Computed values

- Nb(CH3)3Cl2 + CH3OH → Nb(CH3O)(CH3)3Cl + HCl protolysis transition state in the gas phase, along the singlet reaction coordinate: ωB97X-D3(BJ) length of the breaking Nb–Cl bond 3.00 Å, Mayer bond order of the breaking Nb–Cl bond 0.40, length of the breaking H–O bond 1.25 Å, Mayer bond order of the breaking H–O bond 0.34, distance between the Nb and O atoms of the bond being made 2.02 Å, Mayer's bond order for the nascent niobium-oxygen bond 0.65